Q: What does HSE06 on r²SCAN geometries give for an In atom (bonded to 5 O at 2.06 to 2.19 Å) in amorphous In-Ga-Zn oxide (In:Ga:Zn = 4:2:3) (defect-free, quenched sample 6) (remark: such values missed their lab check, which had only other elements; a learned potential made the glass)?
A: The ¹¹⁵In quadrupolar coupling constant C_Q is 177 MHz.

Task: estimate the scalar-relativistic r²SCAN result for a system of two uncharged Pd atoms in free space (lowest electronic state found).
Answer: relative energy E_rel of the second-lowest vs. the lowest electronic configuration found at 1.6 Å 0.21 eV, relative energy E_rel of the second-lowest vs. the lowest electronic configuration found at 1.8 Å 0.13 eV, relative energy E_rel of the second-lowest vs. the lowest electronic configuration found at 2 Å 0.13 eV, relative energy E_rel of the second-lowest vs. the lowest electronic configuration found at 2.2 Å 0.19 eV and relative energy E_rel of the second-lowest vs. the lowest electronic configuration found at 2.4 Å 0.56 eV

Q: What does r²SCAN with HSE06 band edges give for the point defect B_Al in rhombohedral AlF₃ (remark: a further charge may be stable)?
A: The q_max (stable charge states) is 1 e and the lowest stable defect charge state is -1 e.

Q: What does PBEsol ΔSCF on r²SCAN+rVV10 geometries give for a Ga atom (in Cl3GaHHfO2; bonded to 2 O, and to 2 O of the surface) of the adsorbed product of the step Ga-O-H* + HfCl4 → Ga-O-HfCl3* + HCl (earlier: GaMe3 binds at O-H and loses Me as CH4, then H2O replaces the grafted group's Me with OH, releasing CH4 (twice)) on (101) surface of α-cristobalite SiO₂ with a single-silanol density of 4.9 nm⁻² (coverage 0.61 per nm²) (remark: its lab check passed, but had no case like this; its calibration, in a metal, may not carry over; the product may have lower forms)?
A: The Ga 2p3/2 XPS peak position on a binding-energy scale zeroed at the adsorbate-free surface's vacuum level and calibrated with one measured line is 1123.79 eV.

Q: What does transition-state theory on rev-vdW-DF2//r²SCAN+rVV10 give for the reaction [C5H7O2]* + RuO4 → [C5H7O2]O2RuO2* at a full inhibitor layer of acetylacetone (enol) (bound by Hacac → C5H7O2* + ½ H2; 3.4 per nm²) on pristine TiN(100) (1.78 nm² cell, gas at 10 Pa) (remark: not checked against measurements; each molecule is taken to wait as the bound ion; its electronic state is in doubt; the adsorbed precursor is ionized, so this holds only at about one per cell; the product can fall back, so it assumes a further step that takes 1 s; with estimated vibrations)?
A: The common logarithm of the net per-site reaction rate in s⁻¹ at 150 °C, competition from other reactions ignored is -3.1, the common logarithm of the net per-site reaction rate in s⁻¹ at 250 °C, competition from other reactions ignored is -0.9 and the common logarithm of the net per-site reaction rate in s⁻¹ at 350 °C, competition from other reactions ignored is -1.9.

Task: estimate the RPBE//rev-vdW-DF2 result for Hdmpd adsorbed on Ru(10-11) (Hdmpd: 2,4-dimethyl-1,3-pentadiene) (remark: the same calculation in rev-vdW-DF2 missed its lab check).
Answer: adsorption energy (negative values indicate binding) -0.79 eV and E_form using CH₄ gas and H₂ gas as references 6.46 eV

Q: What does transition-state theory on rev-vdW-DF2//r²SCAN+rVV10 (no better than guessing on published processes) give for the initial uptake of MoCl5 after the inhibitor ethanol (100 Pa; a layer with a one-molecule gap in each cell wherever it stays) on bare TiN(100) versus amorphous SiO2 with 4.1 OH per nm² (precursor at 10 Pa) (remark: this method missed its lab check on sticking probabilities; first steps on ideal surfaces, not a film's selectivity; one patch of a glass that a learned potential made; the limits are for a further step that takes 1 s or no time; the slab has a lower form; this approach missed its lab check on selectivity; uptake on TiN(100) is rough)?
A: The lower-bound log₁₀ uptake-rate ratio, TiN(100)/SiO₂, at 250 °C is -1.9, the lower-bound log₁₀ uptake-rate ratio, TiN(100)/SiO₂, at 400 °C is -4.7, the log10 of the TiN(100)/SiO₂ uptake rate ratio, upper limit, at 250 °C is 2.0 and the log10 of the TiN(100)/SiO₂ uptake rate ratio, upper limit, at 400 °C is 2.5.

Q: What does PBEsol give for Ta₃₆Si₂₄N₄₀ as a non-crystalline solid (melt-quenched) (remark: a learned potential made the glass)?
A: The representative Si-to-nearest-Si distance is 2.42 angstrom, the typical nearest-neighbor distance dNN from Si sites to Ta atoms is 2.61 angstrom, the typical nearest-neighbor distance dNN from Si sites to N atoms is 2.82 angstrom, the representative Ta-to-nearest-Ta distance is 2.92 angstrom, the typical nearest-neighbor distance dNN from Ta sites to N atoms is 2.03 angstrom and the representative N-to-nearest-N distance is 2.64 angstrom.

Q: What does ωB97M-V/C-PCM//B3LYP-D4 give for OH⁻-induced splitting of the B–O bond in the borosilicate glass model B(OH)F-OSi(OH)₃ under aqueous conditions (3 further explicit waters, etchant at 1 mol/L, associative path) (remark: this method missed its lab check)?
A: The ΔG‡ at 25 °C (maximum rise in G from the reactants or any prior minimum) is 65.0 kJ mol⁻¹ and the log10 of the pseudo-first-order Eyring rate constant per bond in s⁻¹ at 25 °C and 1 mol/L etchant is 1.4.

Task: estimate the PBE0-D3(BJ)//ωB97X-D3(BJ) result for the splitting of CdCl(g) into atomic cadmium and atomic chlorine (remark: not checked against measurements).
Answer: D_0 2.01 eV

Task: estimate the r²SCAN+rVV10 result for Si(110):H (one H per top Si atom) after 7.2 nm⁻² of the H is displaced by Br (1.25 nm² cell) (remark: a rebuilt layer, which a real surface needn't reach).
Answer: mean net atomic charge (Bader) before modification, surface Si that gains 1 added Br neighbors 0.67 e, mean net atomic charge (Bader) after modification, surface Si with 1 added Br neighbours 0.63 e, dbb(Si–Si), mean over intact back bonds, before modification, surface Si bonded to 1 added Br 2.345 angstrom and mean bond distance from surface Si carrying 1 added Br to its back-bonded Si neighbors, intact bonds, after modification 2.355 angstrom

Task: estimate the r2SCAN result for interfacial Co at coincident Cu(001)/TiN(001) (substituting on the most open Cu site, one solute atom per 0.83 nm², matched at 13:9 surface cells, rotated by 33.7°, TiN strained by 1.5% and 1.5%) (remark: not checked against measurements; an idealized interface, with no sites tried inside the TiN).
Answer: ΔE_seg (bulk Cu substitutional reference, negative = exothermic segregation) -0.08 eV